DFT results

Calculations on W2Te3 (#8) with r2SCAN+rVV10 yield a calculated density of 9.95 g/cc, an energy relative to competing phases of 58 meV/atom, a cohesive energy of the solid of 4.91 eV per atom and a DOS(E_F) of 0.23 per eV per atom.
Calculations on ZnAlMoS4 (#44) with r2SCAN meta-GGA yield a calculated density of 4.10 g/cc, an energy relative to competing phases of 76 meV/atom and a cohesive energy of the solid of 4.20 eV per atom.
Calculations on NiCu7 (#225) with r2SCAN meta-GGA yield a calculated density of 9.27 g/cc, an energy relative to competing phases of 6 meV/atom, a cohesive energy of the solid of 3.98 eV per atom and a DOS(E_F) of 0.30 per eV per atom.
With r2SCAN+rVV10, we obtain for PdOsS3 (#29) a calculated density of 8.43 g/cc, an energy relative to competing phases of 83 meV/atom, a cohesive energy of the solid of 4.88 eV per atom and a DOS(E_F) of 0.20 per eV per atom.
Calculations on Y2NiSnSe6 (C2/m) with r2SCAN+rVV10 yield a calculated density of 5.50 g/cc, an energy relative to competing phases of 129 meV/atom and a cohesive energy of the solid of 4.50 eV per atom.
With r2SCAN meta-GGA, we obtain for chalcopyrite BeCN2 (I-42d) a calculated density of 3.34 g/cc, an energy relative to competing phases of 130 meV/atom and a cohesive energy of the solid of 5.71 eV per atom.
With r2SCAN meta-GGA, we obtain for NaLi2Mn4N3S (P4mm) a calculated density of 3.64 g/cc, an energy relative to competing phases of 274 meV/atom, a cohesive energy of the solid of 3.67 eV per atom and a DOS(E_F) of 0.30 per eV per atom.
Calculations on In3Ga2Sb5 (#119) with r2SCAN+rVV10 yield a calculated density of 5.65 g/cc, an energy relative to competing phases of 15 meV/atom and a cohesive energy of the solid of 2.99 eV per atom.
Calculations on Hf3Ta3Sn5 (#194) (without spin polarization) with r2SCAN meta-GGA yield a calculated density of 12.23 g/cc, a cohesive energy of the solid of 5.67 eV per atom and a DOS(E_F) of 0.353 per eV per atom.
Calculations on Y2PtSe5 (#55) with r2SCAN+rVV10 yield a calculated density of 7.20 g/cc.
With r2SCAN meta-GGA, we obtain for Ni2Pd11Sn3 (#123) a calculated density of 11.17 g/cc, a cohesive energy of the solid of 4.36 eV per atom and a DOS(E_F) of 0.558 per eV per atom.
Calculations on FeScGaAlN4 (Cm) with r2SCAN meta-GGA yield a calculated density of 4.76 g/cc, an energy relative to competing phases of 36 meV/atom, a cohesive energy of the solid of 5.40 eV per atom and a DOS(E_F) of 0.06 per eV per atom.
Calculations on RuTaO5 (#5) with r2SCAN+rVV10 yield a calculated density of 7.72 g/cc, an energy relative to competing phases of 19 meV/atom and a cohesive energy of the solid of 6.27 eV per atom.
With r2SCAN+U, we obtain for AgTiO2 (#36) a calculated density of 6.20 g/cc, an energy relative to competing phases of 44 meV/atom and a DOS(E_F) of 0.17 per eV per atom.
Calculations on FeCo4Ga3 (P4/mmm) with r2SCAN meta-GGA yield a calculated density of 8.93 g/cc, an energy relative to competing phases of 18 meV/atom, a cohesive energy of the solid of 4.21 eV per atom and a DOS(E_F) of 0.25 per eV per atom.
With r2SCAN meta-GGA, we obtain for Sc2Pd4GaGe (#123) a calculated density of 8.57 g/cc, an energy relative to competing phases of 60 meV/atom, a cohesive energy of the solid of 4.73 eV per atom and a DOS(E_F) of 0.45 per eV per atom.
With r2SCAN meta-GGA, we obtain for MgTa2O4 (#60) (without spin polarization) a calculated density of 9.62 g/cc and a cohesive energy of the solid of 6.86 eV per atom.
Calculations on AlWO4 (C2/m) with r2SCAN+U yield a calculated density of 7.67 g/cc and an energy relative to competing phases of -18 meV/atom. Experimentally, it has a density of 7.69 g/cm³ (single crystal).
Calculations on CoTiMoS6 (#166) with r2SCAN+rVV10 yield a calculated density of 4.15 g/cc, an energy relative to competing phases of 63 meV/atom, a cohesive energy of the solid of 4.76 eV per atom and a DOS(E_F) of 0.12 per eV per atom.
With r2SCAN+rVV10, we obtain for Zr2WO7 (#14) a calculated density of 6.63 g/cc, an energy relative to competing phases of 13 meV/atom and a cohesive energy of the solid of 7.23 eV per atom.
Calculations on ZrB4 (#127) with r2SCAN meta-GGA yield a calculated density of 4.77 g/cc, an energy relative to competing phases of 224 meV/atom, a cohesive energy of the solid of 6.50 eV per atom and a DOS(E_F) of 0.20 per eV per atom.
With r2SCAN meta-GGA, we obtain for Ca4SnO5 (P4/n) a calculated density of 4.16 g/cc, an energy relative to competing phases of 125 meV/atom and a cohesive energy of the solid of 5.34 eV per atom.
With r2SCAN+rVV10, we obtain for Pb2TiO5 (#7) a calculated density of 8.56 g/cc, an energy relative to competing phases of 39 meV/atom, a cohesive energy of the solid of 5.14 eV per atom and a DOS(E_F) of 0.05 per eV per atom.
Calculations on Cr2GeTe3 (#11) with r2SCAN+rVV10 yield a calculated density of 6.24 g/cc, an energy relative to competing phases of 28 meV/atom, a cohesive energy of the solid of 3.53 eV per atom and a DOS(E_F) of 0.23 per eV per atom.